Calculated properties

Compound, Symmetry, Method, E_f [eV/atom]
RbBr₅, #125, r²SCAN, -0.69